compound & space group & system & theory & result \\
\hline
CoPt4Ge3 & I4/mmm, tetragonal & lattice parameters set to CoPt4Cu3 values & DFT-PBEsol & density of states within about 0.4 eV of the Fermi energy 0.752 states/eV per atom; maximum spin magnetic moment on a single atom 0.963 Bohr magnetons \\
Sn2C13Si & P3m1, trigonal & - & GFN1-xTB (tight binding) & density of states within about 0.4 eV of the Fermi energy 0.222 states/eV per atom \\
Ru4IrPtNi2Al8 & Fmm2, orthorhombic & - & DFT (LDA) & density of states within about 0.4 eV of the Fermi energy 0.298 states/eV per atom \\
TiPt2 & I4_1/amd, tetragonal & - & DFT (r2SCAN) & density of states within about 0.4 eV of the Fermi energy 0.890 states/eV per atom \\